[HSE06] θ-aluminium oxide in C2/m, monoclinic, Si_Al, charge 0, spin 1/2, on the Al site with 4 O at a mean 1.77 Å, about C1 symmetry, nucleus: Al with 6 O at 1.82 to 2.01 Å, 3.28 Å from the atom with the most spin (remark: this charge is never the stable one): ²⁷Al quadrupolar coupling constant = -5.15 MHz, quadrupolar asymmetry parameter η_Q = 0.88, site spin magnetisation (Voronoi-cell integration) = 0.017 electrons, s contribution to the site's PAW-sphere spin magnetisation = 0.009 electrons, p-projected spin magnetization within the atom's PAW sphere = 0.008 electrons, N_d↑ − N_d↓ in the atom's PAW sphere = 0.003 electrons
[DD-PBE0 on HSE06 geometries] wurtzite aluminium nitride in P6₃mc, hexagonal, Si_Al-Ge_Al pair, charge -1, spin 1/2, about Cs symmetry, nucleus: Al with 4 N at 1.83 to 1.95 Å, 3.24 Å from the atom with the most spin, mean of 2 alike (remark: this charge is never the stable one): ²⁷Al quadrupolar coupling constant = 3.62 MHz, site spin magnetisation (Voronoi-cell integration) = 0.005 electrons